First-principles data

Calculations on the P_C defect in 4H-SiC [P6_3mc, No. 186] (4H structure, k site of the C sublattice, defect charge +1, 1e20 defects per cm³, phonon-carrier scattering excluded) with HSE06 (partly with r2SCAN force constants) + T-matrix and Boltzmann transport (remark: the same calculation in r2SCAN missed its lab check on dopants that give free carriers; the defect's scattering is probably a little low) yield an average phonon-defect relaxation rate 1/τ at 2 THz, force-constant change only of 0.025 ns⁻¹, an average phonon-defect relaxation rate 1/τ at 3 THz, force-constant change only of 0.14 ns⁻¹, an average phonon-defect relaxation rate 1/τ at 4 THz, force-constant change only of 0.53 ns⁻¹, an average phonon-defect relaxation rate 1/τ at 6 THz, force-constant change only of 4.1 ns⁻¹, an average phonon-defect relaxation rate 1/τ at 8 THz, force-constant change only of 63 ns⁻¹ and an average phonon-defect relaxation rate 1/τ at 12 THz, force-constant change only of 57 ns⁻¹.